{"formula": "BaCa3Bi4S8F4", "case": "nanosheet", "xc": "PET-OMat-S+D3(BJ) (machine-learned potential)", "remark": "doubtful: the cell and its end members may not have kept one structure", "mixing energy relative to isostructural CaBiS2F and BaBiS2F sheets [meV per atom]": 12.90}